{"formula": "gallium-III (110) surface", "sg": "I4/mmm", "case": "film 10.0 angstroms in thickness", "xc": "r2SCAN", "remark": "doubtful", "DOS near EF (about ±0.2 eV) [states/eV per atom]": 0.514}
{"formula": "Sr2RhGa", "sg": "R3m", "xc": "r2SCAN+D3(BJ)", "mean atomic volume [Å^3/atom]": 32.2}